ωB97X-D3(BJ) gives gaseous Nb(NtBu)Cl2⁺ (singlet, cation of: (tert-butylimido)dichloroniobium) a ZPE correction of 3.546 eV.
ωB97X-D3(BJ) predicts that gaseous PH2(NHtBu) (name: (tert-butylamino)phosphine) has a ZPE correction of 4.300 eV.
ωB97X-D3(BJ) predicts that gaseous GaMe(NCO)⁻ (singlet, anion of: (isocyanato)(methyl)gallium) has a ZPE correction of 1.268 eV, a lowest harmonic vibrational wavenumber of 51 cm⁻¹ and a highest harmonic vibrational frequency of 3087 cm⁻¹.
ωB97X-D3(BJ) predicts that gaseous ReO3⁻ (singlet, anion of: rhenium trioxide) has a ZPE correction of 0.231 eV.
ωB97X-D3(BJ) predicts that gaseous MgF2⁺ (doublet, cation of: magnesium difluoride) has a ZPE correction of 0.092 eV.
ωB97X-D3(BJ) gives gaseous SbH2Me⁺ (doublet, cation of: dihydrido(methyl)antimony) a ZPE correction of 1.367 eV, a lowest harmonic vibrational wavenumber of 116 cm⁻¹ and a highest harmonic vibrational frequency of 3216 cm⁻¹.
ωB97X-D3(BJ) gives gaseous WO2(NH2)⁺ (singlet, cation of: amidodioxotungsten) a ZPE correction of 0.898 eV, a lowest harmonic vibrational wavenumber of 244 cm⁻¹ and a highest harmonic vibrational frequency of 3601 cm⁻¹.
ωB97X-D3(BJ) predicts that gaseous SiCl3(dmp)⁻ (doublet, anion of: trichloro(3-dimethylaminopropyl)silane) has a ZPE correction of 4.730 eV.
ωB97X-D3(BJ) gives gaseous MnCl3⁻ (sextet, anion of: manganese trichloride) a ZPE correction of 0.079 eV.
ωB97X-D3(BJ) predicts that gaseous TaCl4(NMe2) (name: tetrachloro(dimethylamido)tantalum) has a ZPE correction of 2.399 eV.
ωB97X-D3(BJ) gives gaseous Ru(C4H6)⁺ (doublet, cation of: (butadiene)ruthenium) a ZPE correction of 2.428 eV.
ωB97X-D3(BJ) predicts that gaseous SiMe4⁺ (doublet, cation of: tetramethylsilane) has a ZPE correction of 3.940 eV.
ωB97X-D3(BJ) predicts that gaseous SiH3(hfac) (name: (hexafluoroacetylacetonato)silane) has a ZPE correction of 2.564 eV.
ωB97X-D3(BJ) gives gaseous RuF(CO)⁻ (triplet, anion of: carbonylfluororuthenium) a ZPE correction of 0.255 eV, a lowest harmonic vibrational wavenumber of 94 cm⁻¹ and a highest harmonic vibrational frequency of 1889 cm⁻¹.
ωB97X-D3(BJ) gives gaseous S(OH)2 (name: dihydroxosulfur) a ZPE correction of 0.812 eV, a lowest harmonic vibrational wavenumber of 359 cm⁻¹ and a highest harmonic vibrational frequency of 3814 cm⁻¹.
ωB97X-D3(BJ) gives gaseous Ir(Me-amd)2 (name: bis(N,N'-dimethylacetamidinato)iridium) a ZPE correction of 7.181 eV.